First-principles data

Task: estimate the r²SCAN result for Mg3N6Sc2Ta (space group C2/m).
Answer: 400–700 nm absorption cross section per volume of a sphere in water in the small-particle limit 3.7 μm²/μm³ and 700–1350 nm absorption cross section per volume of a sphere in water in the small-particle limit 18 μm²/μm³

Q: What does r²SCAN+rVV10 give for CuLaSb2 (space group P4/nmm)?
A: The 400–700 nm absorption cross section per volume of a sphere in water in the small-particle limit is 13 μm²/μm³ and the 700–1350 nm absorption cross section per volume of a sphere in water in the small-particle limit is 7.0 μm²/μm³.

Q: What does r²SCAN give for La2Pd6Si3 (space group P-62m)?
A: The 400–700 nm absorption cross section per volume of a sphere in water in the small-particle limit is 16 μm²/μm³ and the 700–1350 nm absorption cross section per volume of a sphere in water in the small-particle limit is 5.1 μm²/μm³.

Task: estimate the r²SCAN result for AlNi4Zr5 (space group P4/m).
Answer: 400–700 nm absorption cross section per volume of a sphere in water in the small-particle limit 13 μm²/μm³ and 700–1350 nm absorption cross section per volume of a sphere in water in the small-particle limit 3.9 μm²/μm³

Task: estimate the r²SCAN result for Ga3IrNiRhTi3 (space group P-6).
Answer: 400–700 nm absorption cross section per volume of a sphere in water in the small-particle limit 9.8 μm²/μm³ and 700–1350 nm absorption cross section per volume of a sphere in water in the small-particle limit 2.7 μm²/μm³

Task: estimate the r²SCAN+rVV10 result for SbTe2 (space group P-3m1).
Answer: 400–700 nm absorption cross section per volume of a sphere in water in the small-particle limit 6.9 μm²/μm³ and 700–1350 nm absorption cross section per volume of a sphere in water in the small-particle limit 9.1 μm²/μm³

Task: estimate the r²SCAN+rVV10 result for ordered Cs0.5Rb0.5Po2 (space group P4/mmm).
Answer: 400–700 nm absorption cross section per volume of a sphere in water in the small-particle limit 61 μm²/μm³ and 700–1350 nm absorption cross section per volume of a sphere in water in the small-particle limit 0.39 μm²/μm³

Task: estimate the r²SCAN result for IrNiRh (space group Imm2).
Answer: 400–700 nm absorption cross section per volume of a sphere in water in the small-particle limit 7.7 μm²/μm³ and 700–1350 nm absorption cross section per volume of a sphere in water in the small-particle limit 1.7 μm²/μm³